Calculated properties

compound  space group  system  theory  remark  result
α-Al2O3  R-3c  lanthanum–zinc complex (La_Al–Zn_Al), charge 0, spin 1/2, about C1 symmetry, nucleus: Al with 6 O at 1.85 to 1.98 Å, 1.85 Å from the atom with the most spin  HSE06  the isotropic part lacks core polarization  a_iso(²⁷Al) -14.5 MHz; axial part b of the aluminum-27 hyperfine interaction (A∥ = A_iso + 2b) 0.79 MHz
monoclinic ZrO2 (P21/c) alloyed with Zn and Mo at 6.25% and 6.25% of the metal sites, respectively  -  no applied stress, one SQS realization with cell contents Zr28Zn2Mo2O64  r2SCAN+rVV10  -  effective CN of O 3.3; mean bond length around O 2.116 Å
a bilayer of GaSe-type Ga2SSe (S-Ga-Ga-Se from the bottom) on GaSe-type Ga2SSe (Se-Ga-Ga-S from the bottom) in AbbA BaaB stacking  -  sites lettered from the bottom, anions in capitals  r2SCAN+rVV10  not checked against measurements; rough, as the fitted sliding curve is poor  rigid-layer shear (C) mode frequency 14.6 1/cm
CdTe  F-43m  compression ∥ [110], all other σij = 0  r2SCAN  on a k-mesh that may miss the band edges  computed Eg under 0% compression 1.16 eV; computed Eg under 0.8% compression 1.14 eV; computed Eg under 2% compression 1.10 eV; computed Eg under 4% compression 1.01 eV; computed Eg under 6% compression 0.90 eV; computed Eg under 8% compression 0.76 eV
gas-phase formation of Al(CH3O)2Cl and CH4 from Al(CH3O)(CH3)Cl and CH3OH by protonolysis  -  -  PBE0-D3(BJ)//ωB97X-D3(BJ)  the same calculation in ωB97M-V missed its lab check on activation energies  enthalpy of activation at 298 K (singlet pathway, from separated reactants) -21.5 kJ mol⁻¹
ZrPbO3  Pbam  ruthenium replacing zirconium, dopant-favourable growth limit, (Δμ_Ru, Δμ_Zr) = (0, -7.58) eV with respect to the elements  r2SCAN with HSE06 band edges  not checked against measurements  formation energy in the -2 charge state with the Fermi level at the valence band maximum 5.57 eV; formation energy in the -3 charge state with the Fermi level at the valence band maximum 9.44 eV; formation energy in the -4 charge state with the Fermi level at the valence band maximum 12.35 eV; defect formation energy with EF halfway between the VBM and CBM 0.53 eV
single Pt atom adsorbed on the W(110) surface at a biaxial tensile strain of 1.5%  -  -  RPBE  not checked against measurements  hopping barrier along the easiest diffusion direction 0.525 eV
InP  -  rhodium replacing indium, total magnetic moment 1 μB for q = +1 and 2 μB for q = 0  r2SCAN  the spin is unsure; such barriers missed their lab check, and real ones can be far lower  nonradiative electron capture barrier in the Marcus approximation, charge state +1 before capture 0.40 eV; Marcus barrier for hole capture in charge state 0 0.14 eV
Cl adsorbed on clean ZrN(100), coverage 19.1 nm⁻²  -  reaction 1/2 Cl2(g) → Cl(surface), simulation cell with a 0.84 nm² cross-section parallel to the surface  r2SCAN+rVV10  not checked against measurements; a rebuilt layer, which a real surface needn't reach; its electronic state is in doubt; the slab may be too thin  average reaction energy from zero to this coverage -2.50 eV; incremental reaction energy, averaged from 14.3 per nm² up to this coverage -2.60 eV
hydroxylated monoclinic HfO2(-111), with 2.3 terminal OH and 2.3 bridging OH per nm²  -  surface Hf atom (bonded to 6 O, and to O of the adsorbate; 1.8 Å below the adsorbate-free surface's top heavy atom) beside intact adsorbed COS, coverage 0.76 per nm²  r2SCAN ΔSCF on r2SCAN+rVV10 geometries  its lab check passed, but had no case like this; its calibration, in a metal, may not carry over; at best metastable, as a reacted form is lower; less sure for a transition metal in a compound  Hf 4f7/2 binding energy (referenced to the vacuum level of the adsorbate-free surface, calibrated to one measured line) 21.60 eV
non-crystalline In–Ga–Zn oxide with [In]:[Ga]:[Zn] = 1:2:1  -  O atom (bonded to 3 Ga; 2.61 Å from the defect) at interstitial H (charge -1; as a hydroxyl; nearest metals In at 2.7 Å, In at 2.9 Å, Ga at 3.1 Å, Ga at 3.2 Å and In at 3.2 Å)  r2SCAN  such values missed their lab check; a learned potential made the glass; metals trap two of the electrons, and in HSE06 such forms are almost never as stable as charge +1; includes a lasting rearrangement of the glass  ¹⁷O C_Q 5.35 MHz; EFG asymmetry parameter η 0.34
4H-SiC  P63mc  boron–germanium complex (B_Si–Ge_Si), 4H polytype, charge 0, spin 1/2, on the hexagonal site of Si and the hexagonal site of Si, about C1 symmetry, nucleus: C with 4 Si at 1.89 to 1.90 Å, 2.96 Å from the atom with the most spin  HSE06  -  smallest-magnitude principal value of the ¹³C hyperfine tensor 6.54 MHz; intermediate-magnitude principal value of the ¹³C hyperfine tensor 6.76 MHz; principal ¹³C hyperfine coupling constant of largest magnitude 25.4 MHz; part of the ¹³C hyperfine constant a_iso due to core-electron spin polarization -6.78 MHz
thermal ALD of ruthenium by successive exposures of Ru(10-15) to Ru(acac)2(CO)2, O2 and H2  -  doses: 10 Pa for 2 s then 100 Pa for 10 s then 100 Pa for 10 s, with 5 s purges, acac: acetylacetonate  a mean-field microkinetic model on rev-vdW-DF2 (worse than guessing on published processes)  this model missed its lab check; every site acts as a step edge in the model; the model has no sink for the precursor's carbon, so any that stays limits growth; self-limited growth  net growth per cycle (GPC) of Ru at 200 °C 2.1 atoms/nm²
Ge(110), with one H on each top Ge atom  -  etch step (*Ge)(*GeH)2GeBr + HF(g) → (*Ge)(*GeH)GeBrF + *GeH2 (HF breaking the Ge-Ge chain bond), 1.36 nm² cell  r2SCAN+rVV10  -  r(Ge–F) (newly formed bond, product) 1.79 Å; r(Ge–H) (newly formed bond, product) 1.56 Å
non-crystalline In–Ga–Zn oxide with [In]:[Ga]:[Zn] = 10:1:1  -  O atom (bonded to 4 In; 3.20 Å from the defect) at an O vacancy holding two H (charge 0; as two H on metals; the missing O was bonded to 2 In and 1 Ga; nearest metals In at 1.8 Å, In at 2.1 Å, Ga at 2.9 Å, In at 3.2 Å and In at 3.5 Å)  r2SCAN  such values missed their lab check; a learned potential made the glass  ¹⁷O C_Q -0.97 MHz; EFG asymmetry parameter η 0.64
WC  P-6m2  fluorine at an interstitial site, p(HF) = p(H2) = 1 bar, assuming no compound formation  r2SCAN+rVV10 on rescaled r2SCAN geometries  not checked against measurements  log10 of the fluorine solubility (atoms per host atom) at 100 °C -73.3; log10 of the fluorine solubility (atoms per host atom) at 400 °C -43.1; log10 of the fluorine solubility (atoms per host atom) at 800 °C -29.1
bare Cu(111)  -  surface Cu atom (bonded to 9 Cu, and to Ni of the adsorbate; level with the adsorbate-free surface's top heavy atom; one of 3 alike) beside the adsorbed product of the step Ni(CO)4 → Ni(CO)3* + CO*, coverage 1.14 per nm²  r2SCAN on r2SCAN+rVV10 geometries  the product may have lower forms  atoms-in-molecules (AIM) charge on Cu in the ground state 0.01 e; atoms-in-molecules (AIM) charge on Cu with the core vacancy present and its charge counted 0.51 e
NbN  P-6m2  Zr migration by the vacancy mechanism, on Nb's site, paired with a vacancy of Nb  r2SCAN  this method missed its lab check  Q at fixed vacancy concentration 2.70 eV
MgO  -  rhenium replacing magnesium, spin-3/2 center with net charge +2 and approximately cubic (Oh) symmetry  DD-PBE0 on HSE06 geometries  -  net spin magnetization summed over all Mg sites 0.02 electrons; net spin magnetization summed over all O sites 0.69 electrons; net spin magnetization summed over all Re sites 2.28 electrons
Si(110) with a monolayer of H (one on each outermost Si atom)  -  etch step (*Si)(*SiH)2Si• + CF3I(g) → (*Si)(*SiH)2SiI + CF3(g) (the dangling bond taking I from CF3I), computational cell spanning 1.25 nm² in the surface plane  HSE06-D3(BJ)//r2SCAN+rVV10  its k-points omit Γ, so the gap may be too wide; the saddle may be that of another motion  computed HOMO–LUMO gap of the thin slab at the transition state, including surface states 1.52 eV
H2O* → OH* + H* on EtCp-precovered Mo(110) (2.3 EtCp/nm²)  -  1.75 nm² of surface per periodic cell  RPBE//rev-vdW-DF2  the clean surface's cell may differ in width  change in apparent activation energy relative to the clean surface, both measured from the gas phase 0.50 eV
first intermediate in the aqueous cleavage of the Si-N bond of Si(NH2)2(OH)-NH2 (a cluster model of silicon nitride) by HF with H3PO4  -  3 further explicit waters, etchant at 1 mol/L, its parts already together, associative path; at this point: adduct  B3LYP-D4/C-PCM  -  silicon–nitrogen separation along the bond to the leaving group 1.713 Å; length of the new Si-F bond 1.758 Å; angle between the newly bound group and the leaving group at the reaction center 91 °
H2O2 cleavage of the Al-N bond in AlF2(H2O)-NHAl(OH)2(H2O), a cluster model of AlN, in aqueous solution, with the O-O bond of H2O2 left intact  -  microsolvated by 3 extra waters, 1 mol/L etchant, metal binds the entering ligand first  ωB97M-V/SMD//B3LYP-D4  this method missed its lab check; includes the metal's uptake of water; the metal may hold too few waters; forms with a further bridge, which can be much lower, were left out  Gibbs free energy of the reactant complex relative to the separated reactants at 25 °C -20.9 kJ mol⁻¹; Gibbs free energy of the first transition state (Al-O bond formation) relative to the separated reactants at 25 °C 12.6 kJ mol⁻¹; G(intermediate) − G(separated reactants) at 25 °C (bond intact, new non-aqua ligand on the metal) -10.7 kJ mol⁻¹; G_rel of transition state 2 (H transfer and Al–N bond rupture, 25 °C, zero at the isolated reactants) 43.1 kJ mol⁻¹; relative Gibbs energy of the post-reaction complex (25 °C, separated reactants as zero) -52.7 kJ mol⁻¹
alpha-quartz SiO2  P3221  C on Si's site next to N on O's site, in its lowest form at each charge  r2SCAN  the supercell may bias an open shell's anisotropy; not checked against measurements  slope of the defect formation energy versus biaxial strain in the (001) plane (tensile positive) for charge state 0 90 meV/%; rate of change of the formation energy with uniaxial-stress tensile strain along [100], q = 0, lowest value over orientations 5 meV/%; highest slope of formation energy vs. tensile strain among defect orientations, uniaxial stress along [100], charge 0 63 meV/%